Calculated properties

Ge cluster model Ge(OH)3-GeH3 undergoing Ge-Ge oxidation by ClO⁻ in water, 3 further explicit waters, etchant at 1 mol/L, an alternative to the lowest path found, multistep oxidation by r2SCAN-D4/SMD//B3LYP-D4 (remark: this method missed its lab check; only the oxidant's O transfer was searched, and its Cl transfer may be much faster; ωB97M-V's barriers for Ge and SiGe are far above those from measured etch rates) -> effective activation Gibbs energy at 25 °C (maximum rise above the lowest preceding minimum, reactants included) 38.8 kJ mol⁻¹
Pca2_1 ZrO2 (100) slab in vacuum (6 cation layers), polar axis c, 1×2 cell, bare, doped with 2 Lu for Zr and 1 O vacancy per 51 Å² cell, dopants in the outermost cation layer by r2SCAN on r2SCAN+rVV10 geometries (remark: not checked against measurements; the doped film is only metastable) -> solution energy of lutetium for host + bixbyite Lu2O3 → Lu-doped host + monoclinic ZrO2 0.337 eV per Lu, Δ(E_vac,near − E_vac,far) on doping (faces near to and far from the dopants) -0.55 eV
polar o-HfO2 co-doped on the cation sublattice with La (6.25%) and Nb (6.25%), clamped to the polar phase's (001) plane at 0% biaxial strain, in its own lowest orientation, one quasi-random Hf28La2Nb2O64 cell by GGA-PBEsol (remark: not checked against measurements) -> energy relative to the polar o-phase (Pca2_1) film 0.0 meV per formula unit
adsorbate-free W(110), C atom (in C8H21N2Si; bonded to 3 H and C, and to W of the surface) of reacted SiH2(NEt2)2 (split into C8H21N2Si (on W) and H (on W)), coverage 0.67 per nm² by RPBE ΔSCF on r2SCAN+rVV10 geometries (remark: not checked against measurements; other products may be lower) -> core-level C 1s binding-energy shift (relative to C bonded to 3 H and C in gaseous SiH2(NEt2)2, after adding the adsorbate-free surface's work function) -0.36 eV
interstitial H near the amorphous SiO2/β-Ga2O3(-201) interface, 5.2 Å into the β-Ga2O3 from interface 2, bonded to 1 O at charge +1, bonded to 2 Ga at charge -1, Fermi level at the VBM of β-Ga2O3, against H2 molecules by HISS (remark: one site in one model; the H stays a proton, with its electrons on the stack's own atoms; not checked against measurements) -> formation energy, charge state 0 2.12 eV
subsurface interstitial F under the Si-terminated tetragonal WSi2(112) surface, the most weakly bound atom of an adsorbed layer of 9.7 F atoms/nm² (8 per cell), with the others left on the surface, most stable site up to 2.15 Å deep by RPBE on rescaled rev-vdW-DF2 geometries (remark: the same calculation in rev-vdW-DF2 missed its lab check on pure metals; a host atom moved far off its site; metastable, as a structure with a displaced host atom lies lower; reference state: metastable, as a structure with another adatom moved lies lower) -> E − E(F on surface) 3.05 eV
extra oxygen atom in an interstitial position near the Al2O3/SiC(0001) boundary (4H polytype), 0.4 Å into the amorphous Al2O3 from interface 2, the C face, (000-1), of 4H-SiC against Al2O3, bonded to 1 C + 2 Si at charge +2, bonded to 1 Al + 1 C at charge -2 by HSE (remark: one site in one model; a metastable level; includes a wider rearrangement of the stack; involves a charge that breaks a bond of the interface's own; not converged with the cell's size; this method missed its lab check) -> defect level (-1/-2) above E_V of a-Al2O3 2.90 eV, thermodynamic transition level (-1/-2), energy below the conduction band minimum of amorphous Al2O3 2.54 eV
amorphous SiO2 with 1.4 free OH per nm², etch step (*O)3Si(OH) + H2O(g) + H2O(g) → (*O)2Si(OH)2 + *OH + H2O(g) (H2O breaking the Si-O back bond, with a second H2O as the proton's relay), at the Si that starts bonded to O at 1.62, O at 1.63, O at 1.65 and O at 1.66 Å, whose 1.66 Å bond breaks, 1.45 nm² cell by RPBE//r2SCAN+rVV10 (remark: not checked against measurements; one patch of a glass that a learned potential made; one site of one small amorphous model; the surface is metastable, as it has a lower form) -> co-adsorption energy of the two reactant molecules (negative if bound) -0.48 eV, net energy change from isolated reactants to isolated products -0.97 eV, final-state energy relative to the separated reactants (products still adsorbed) -1.06 eV, desorption energy E_des of the volatile product 0.09 eV
intermediate in the aqueous cleavage of the Si-O bond of Si(OH)2-O in the ring Si(OH)2O(SiH2O)2 (a cluster model of strained SiO2) by OH⁻ with N(CH3)4⁺, 3 further explicit waters, etchant at 1 mol/L, its parts already together, associative path; at this point: adduct by ωB97M-V/SMD//B3LYP-D4 -> Si-O Wiberg bond order (bond to the leaving group) 0.64, charge of the central Si in Knizia's intrinsic atomic orbital scheme 1.85 e, intrinsic atomic orbital (IAO) charge of the departing oxygen -1.02 e
gas-phase dissociation PtCpMe3 → PtMe3 + Cp by B2GP-PLYP-D3(BJ)//ωB97X-D3(BJ) (remark: not checked against measurements) -> D_0 3.48 eV
hydroxylated α-Al2O3(1-102) surface with 4.1 terminal and 4.1 bridging OH groups per nm², N atom (bonded to 2 C, and to Al of the surface) of intact adsorbed pyridine, coverage 0.82 per nm² by PBEsol ΔSCF on r2SCAN+rVV10 geometries -> E_B(N 1s) (adsorbate-free surface E_vac = 0, calibrated to one experimental line) 404.67 eV
Zn/Mo co-substituted wurtzite GaN with cation-site fractions of 25% Zn and 8.33% Mo, stress-free, one quasi-random Ga32Zn12Mo4N48 cell, uniform polarization reversal through the layered hexagonal structure by DFT-LDA (remark: not checked against measurements; an electronic state is unsure; a structure has almost no gap, so the k-mesh may be too coarse; a structure wasn't relaxed in its final electronic state) -> activation barrier for ferroelectric switching 319.6 meV per formula unit, total energy change on polarization reversal with the dopant configuration frozen 15.0 meV per formula unit
the reaction Al(Me-amd)(CH3)* → Al(CH3)* + Me-amd* on Co(0001), Me-amd: N,N'-dimethylacetamidinate by r2SCAN+rVV10//rev-vdW-DF2 (remark: the same calculation in rev-vdW-DF2 missed its lab check) -> activation energy (E_a) relative to the adsorbed reactant state 0.49 eV
β-silicon nitride, iridium incorporated on the silicon sublattice (Ir_Si), charge +1 by HSE (remark: its small supercell probably lowers the symmetry) -> Ir self-force constant along the softest principal axis 20.5 eV/Å², middle eigenvalue of the on-site force-constant matrix of Ir 42.1 eV/Å², on-site IFC of Ir (stiffest axis) 55.4 eV/Å²
copper (Cu) (space group #225), Rh randomly substituted for Cu, 2.9 per 100 lattice sites by GGA-PBEsol -> density of states at the Fermi level 0.31 states/(eV atom)
zinc-blende GaAs (space group F-43m), Ag on Ga's site, net spin 2 μB at charge 0 and 1 μB at charge -1 by HSE (remark: from an extrapolated curve; such barriers missed their lab check, and real ones can be far lower) -> classical electron capture barrier at charge 0 from the configuration coordinate diagram 1.99 eV, hole capture barrier E_b (classical, CCD, initial charge state q = -1) 0.17 eV
amorphous gallium zinc oxide with an atomic Ga:Zn ratio of 1:1, Ga atom (bonded to 4 O at 1.81 to 1.92 Å) (the 5th highest in coupling of 6 such), defect-free, quenched sample 3 by LAK on r2SCAN geometries (remark: such values missed their lab check; a learned potential made the glass) -> ⁷¹Ga QCC (C_Q) -16.3 MHz
zircon-type hafnium silicate, nitrogen incorporated on the oxygen sublattice complexed with fluorine incorporated on the oxygen sublattice (N_O–F_O), charge +1, spin 1/2, about Cs symmetry, nucleus: O with 1 Si at 1.63 Å and 2 Hf at 2.10 to 2.32 Å, 2.96 Å from the atom with the most spin, mean of 2 alike by r2SCAN on HSE06 geometries -> e²qQ/h for ¹⁷O -2.76 MHz, N↑ − N↓ in the atom's Voronoi cell 0.014 electrons
tantalum nitride (TaN) (space group #189), helium at an interstitial site (He_i), most stable site, He next to 4 Ta and 6 N by r²SCAN -> He vibrational energy ħω (lowest of three modes, frozen host lattice) 47 meV, intermediate ħω of the three localized He modes in a rigid host lattice 67 meV, highest of the three localised-mode energies of helium (frozen host) 69 meV
defective SrZrO3 in the perovskite structure with 1 O vacancy and 2 Zr-site Sc per 8 f.u., lowest arrangement found, stress-free, space group Pm by r2SCAN+rVV10 (remark: not checked against measurements) -> fraction of O character at the top of the valence band 0.95, Sc character of the CBM 0.35, Sr character of the CBM 0.32, O character of the CBM 0.30
amorphous In-Ga-Zn-O (In:Ga:Zn = 2:2:1), O atom (of a hydroxyl; neighbours Ga at 1.93 Å (which has 4 O), Zn at 2.05 Å (4 O), In at 2.24 Å (6 O); H at 0.980 Å; 0.98 Å from the defect) at interstitial H (charge +1; as a hydroxyl; nearest metals Ga at 2.4 Å, Zn at 2.6 Å, In at 2.7 Å, Ga at 2.8 Å and In at 2.9 Å), 1 eV broadening, energy scale calibrated to ZnO's measured peak by r2SCAN with half a core hole (remark: not checked against measurements; a learned potential made the glass) -> height of the only peak in the O K-edge absorption cross-section 1.97 Mb
Ca/Ti co-substituted wurtzite AlN with cation-site fractions of 8.33% Ca and 8.33% Ti, (0001) film at 0% biaxial strain, one quasi-random Al40Ca4Ti4N48 cell, uniform polarization reversal through the layered hexagonal structure by DFT-LDA (remark: the same calculation in r2SCAN+rVV10 missed its lab check; real films switch at far lower fields) -> forward intrinsic coercive field (maximum-slope estimate from the switching path) 29.9 MV/cm, E_c (intrinsic, max. path slope, backward) 28.7 MV/cm
V_N–H pair near the Al2O3/GaN(0001) heterointerface, 6.2 Å into the GaN from interface 2, the N face, (000-1), of GaN against Al2O3 by HSE (remark: one site in one model) -> integrated spin density in charge state +1 1 Bohr magnetons, closest-neighbor bond length of the H atom, to Ga, charge state +1 1.751 Å, intrinsic atomic orbital charge, H atom, q = +1 -0.14 e, max. Hirshfeld spin per atom (Ga, q = +1) 0.23 Bohr magnetons
gaseous Ge(tBu)Cl3, name: (tert-butyl)trichlorogermane by binary-encounter-Bethe (BEB) theory on G0W0 levels//ωB97X-D3(BJ) (remark: not checked against measurements) -> total cross section for ionization by electron impact at 100 eV 23.6 Å², total cross section for ionization by electron impact at 200 eV 18.2 Å², total cross section for ionization by electron impact at 500 eV 10.4 Å², total cross section for ionization by electron impact at 1000 eV 6.26 Å²
Pca2_1 ZrO2 (101) slab in vacuum (4 cation layers), polar axis c, with 1 × (OH⁻ added on the positive face and H⁺ added on the negative face) per 37 Å² cell by r2SCAN+rVV10 (remark: not checked against measurements; the bare film is only metastable) -> reaction energy ΔE per +/− charge pair deposited on the surfaces of the adsorbate-free slab, with H2O as reactant (negative if downhill) -2.761 eV
(111)-oriented germanium passivated with one hydrogen atom on each topmost atom, ordered monolayer of the alkene C14H28 (Ge-H* + R-CH=CH2 → Ge-CH2CH2R*, R = dodecyl), 3.61 molecules per nm², 1 per cell by rev-vdW-DF2 (remark: this kind of calculation missed its lab check) -> monolayer thickness (top atom of the uncoated surface to top atom of the molecules, excluding H) 12.5 Å
Nb4N3 (space group #139), Au in solid solution, rich limits set by the pure elements or spontaneous vacancies, ignoring other compounds by PBEsol on r2SCAN geometries (remark: the same calculation in r2SCAN missed its lab check; this route is in doubt) -> activation energy for Nb-vacancy-mediated diffusion at equilibrium under Nb-rich conditions, referenced to the most stable site 5.27 eV, activation energy for Nb-vacancy-mediated diffusion at equilibrium under N-rich conditions, referenced to the most stable site 3.24 eV
reaction Ru(C6H6)(chd)* → Ru(cyclo[CH2CHCHCHCHCH])(C6H6)* + H* on Al-terminated RuAl(100) precovered with 4.3 C2H5 per nm², 1.61 nm² cell, chd: 1,3-cyclohexadiene by rev-vdW-DF2 (remark: this method missed its lab check on clean surfaces' barriers) -> activation energy (E_a) relative to the adsorbed reactant state 1.05 eV, transition-state level on the energy profile, with the gas-phase reactant as zero 0.53 eV, ΔE_a,app (covered − clean), with gas-phase reference states 0.41 eV
dissociation of adsorbed Al(CH2CHCH2)(N(CH3)2) into adsorbed Al(CH2CHCH2) and adsorbed N(CH3)2 on Al-terminated NiAl(100) by harmonic transition-state theory on optB88-vdW//rev-vdW-DF2 (remark: the same calculation in rev-vdW-DF2 missed its lab check on barriers) -> log10 k_fwd (s⁻¹) at 200 °C 5.4, log10 k_fwd (s⁻¹) at 300 °C 6.7, log10 k_fwd (s⁻¹) at 400 °C 7.6, log10 of the reverse rate constant in s⁻¹ at 300 °C, per site at unit coverages 6.8
Ga:Hf0.5Zr0.5O2 in the antipolar Pbca phase, 12.5 cation% Ga, with compensating V_O on 3.12% of O sites, clamped to the polar phase's (001) plane at 0% biaxial strain, in its own lowest orientation, one quasi-random Hf14Zr14Ga4O62 cell by GGA-PBEsol (remark: not checked against measurements) -> energy relative to the polar o-phase (Pca2_1) film 22.0 meV per formula unit
amorphous In-Ga-Zn-O (In:Ga:Zn = 1:2:1), Ga atom (neighbours O at 1.83, 1.84, 1.85, 1.99 and 2.08 Å; nearest metal Ga at 2.86 Å), defect-free, quenched sample 6 by LAK ΔSCF on r2SCAN geometries (remark: not checked against measurements; a learned potential made the glass) -> Ga 2p core-level binding energy shift relative to the Ga average in the defect-free film -0.32 eV
amorphous InGaZnO4 generated with a cooling rate of 270 K/ps, O atom (of a hydroxyl; neighbours Ga at 1.85 Å (which has 4 O), Zn at 2.00 Å (4 O); H at 0.974 Å; 0.97 Å from the defect) at interstitial H (charge +1; as a hydroxyl; nearest metals Ga at 2.4 Å, Zn at 2.5 Å, Ga at 3.2 Å, Ga at 3.3 Å and In at 3.4 Å), 1 eV broadening, energy scale calibrated to ZnO's measured peak by LAK with a full core hole on r2SCAN geometries (remark: such values missed their lab check; a learned potential made the glass) -> O K-edge onset energy (σ = 0.25 Mb) 534.00 eV, O K-edge XAS centroid (528–548 eV) 539.45 eV, energy of the 1st of 2 peaks in the oxygen K-edge X-ray absorption spectrum 536.5 eV, O K-edge XAS peak position (peak 2 of 2) 543.2 eV